First-principles data

| Crystal | Theory | Remark | E_diss at 0 K [eV] |
|---|---|---|---|
| dissociation of GeHF3⁻ into GeHF2 and F⁻ in the gas phase | ωB97M-V//ωB97X-D3(BJ) | not checked against measurements | 2.72 |
| the gas-phase dissociation Zr(OMe)4(CO)⁻ → Zr(OMe)3(CO) + OCH3⁻ | ωB97M-V//ωB97X-D3(BJ) | not checked against measurements | 3.30 |
| gas-phase dissociation TiMeF2⁺ → TiF2⁺ + CH3 | ωB97M-V//ωB97X-D3(BJ) | not checked against measurements | 2.19 |
| gas-phase reaction HfCl3(NH2)⁻ → HfCl3⁻ + NH2 | ωB97M-V//ωB97X-D3(BJ) | not checked against measurements | 4.00 |